DFT results

r2SCAN+rVV10 gives a free-standing (111) slab of nonpolar orthorhombic (Pbcn) Hf₀.₅Zr₀.₅O₂ with 2 cation layers (indexed on a 4.9 × 5.7 × 5.2 Å cell, Hf and Zr in alternate planes, bare) (remark: not checked against measurements; it may have no barrier to the lower form; only metastable) an interplanar spacing of cation planes 1 and 2, indexed from the surface with the higher vacuum energy level of 2.974 Å.